the study of a defect (r2SCAN, against HSE06's band edges) predicts that a Si_Se center in Zn3MgSe4 [P-43m] has a formation energy of the defect with the Fermi level at mid-gap, under growth conditions that favour it of 2.81 eV.